Formula & Space group & Functional & Remark & Energy of mixing from Mo2S2SeTe and Ti2S2SeTe in the Pm structure [meV/atom] \\
\hline
TiMo3S4Se2Te2 & Cm & r²SCAN+D3(BJ)-ATM & doubtful: it includes the strain energy of another functional's geometry & 37.99 \\